Computed values

According to r²SCAN+rVV10, a zero-bias MIM junction of FE HfO2(001) (Pca2_1) with Mo(110) on both sides (8 cation planes thick, bcc Mo strained to fit the film, abrupt single-domain model, polarization counted from cubic fluorite, with 1/2 O removed for each outermost cation at its top interface, polarized away from the top interface) (remark: not checked against measurements; includes any change in the interface's reconstruction) has an energy relative to the stoichiometric interface (O2 reference at 0 K, uncorrected) of 4.55 eV per O removed.
At the r²SCAN+rVV10 level, an O vacancy near the interface of HfO2 on Ga-terminated GaAs(001) (0.1 Å into the GaAs from interface 1, the upper cation-terminated (001) face of GaAs against HfO2, total charge 0, reaction: the O vacancy + H2 → 2 H on its cations) (remark: one path at one site in one model; the products have a lower arrangement; not checked against measurements) shows a reverse energy barrier of 1.10 eV and a ΔE = E_final − E_initial of 0.33 eV.
At the r²SCAN-D4//ωB97X-D3(BJ) level, the reactant complex of the gas-phase protolysis TaH3Cp2 + HBr → TaH2Cp2Br + H2 (singlet) (remark: not checked against measurements) shows an enthalpy relative to the separated reactants at 298 K of -36.8 kJ/mol.
According to PBEsol on r²SCAN geometries, an extra Ni atom in amorphous Y2O3 (Fermi level at mid-gap) (remark: not checked against measurements; a learned potential made the glass) has a most stable charge state of 1 e.
According to ωB97M-V/SMD//B3LYP-D4, the first saddle point on the pathway for aqueous-phase Si–N cleavage by HF in a SiF3–NHSiH3 cluster representing silicon nitride (1 further explicit water, etchant at 1 mol/L, associative path; at this point: Si-F forms and H transfer) has a bond order (Wiberg) of the Si–N linkage to the departing fragment of 0.84, an IAO charge on the central Si atom of 2.03 e, a leaving N atom charge (IAO) of -1.21 e and a Wiberg bond index of the forming Si–F bond of 0.20.
At the rev-vdW-DF2 level, SiHCl2 adsorbed on Ru/Si-terminated CsCl-type RuSi(110) precovered with 3.1 PF3 per nm² (in-plane cell area 0.97 nm²) shows a net atoms-in-molecules (AIM) charge of the adsorbate of -0.02 e, a ΔWF on adsorption of 0.07 eV and an upper end of the adsorbate's harmonic vibrational spectrum of 2150 1/cm.
At the r2SCAN meta-GGA level, an O atom (bonded to 1 In and 3 Zn; 3.76 Å from the defect) at an O vacancy (charge +2; the missing O was bonded to 3 In and 1 Zn; nearest metals In at 2.3 Å, In at 2.4 Å, In at 2.7 Å, Zn at 2.8 Å and Zn at 3.2 Å) in amorphous In-Zn oxide (In:Zn = 1:5) (remark: such values missed their lab check; a learned potential made the glass) shows a ¹⁷O NMR quadrupolar coupling parameter C_Q of 2.88 MHz and a quadrupolar asymmetry of 0.59.
At the TASK level, an O vacancy near the interface of amorphous Y2O3 on amorphous SiO2 (1.3 Å into the amorphous SiO2 from interface 1, at a site bonded to 2 Si + 1 Y) (remark: one site in one model; shallow levels aren't counted; includes a wider rearrangement of the stack) shows a stable charge state at the VBM of amorphous Y2O3 of 2 e and a thermodynamically stable charge state for E_F at the a-Y2O3 CBM of 0.00 e.
According to r2SCAN meta-GGA, B on Ga's site at the Ga core of the 90° Shockley partial in GaSb in F-43m (Burgers vector 1/6⟨112⟩, line along ⟨110⟩, glide plane (111), core structure: glide set, with the double-period reconstruction, one defect per 17.3 Å of line) has a d_NN(B) at the dislocation core, q = 0 of 2.31 angstrom, a Löwdin charge on B at the dislocation core in charge state 0 of -0.64 e, a distance from the dislocation core center to the most stable site, q = 0 of 4.5 angstrom and an excess Voronoi cell volume in the defect-free core at its preferred segregation site (charge state 0) of -5.5 %.
According to DFT (PBEsol), Na on Ca's site next to a vacancy of Ca in CaF2 in Fm-3m (in the lowest form on its migration path) (remark: the pair may not be bound; not checked against measurements) has a charge-state -3 relaxation volume, Fermi level pinned to the valence band edge of 25.1 Å³ and a relaxation volume (charge state -3, electron reservoir at the CBM) of -7.3 Å³.
At the RPBE level, TaAl3 in I4/mmm (D0₂₂ structure, uniaxial strain normal to (100), lateral dimensions fixed) shows a true stress at 1.2% tensile strain of 2.81 GPa, a true stress at 3% tensile strain of 6.73 GPa, a true stress at 6% tensile strain of 12.5 GPa, a true stress at 9% tensile strain of 17.2 GPa, a true stress at 12% tensile strain of 20.9 GPa and a true stress at 15% tensile strain of 23.7 GPa.
According to BEEF-vdW + harmonic transition-state theory on rescaled rev-vdW-DF2 geometries and vibrations, fluorine in-diffusion at Nb(110) (fluorine coverage 1.6 nm⁻², from the most favorable site on the surface to the most favorable one at most 2.15 Å beneath it) (remark: not checked against measurements) has a log₁₀(k/s⁻¹) at 200 °C of -30.5, a log₁₀(k/s⁻¹) at 300 °C of -23.1 and a log₁₀(k/s⁻¹) at 400 °C of -17.8.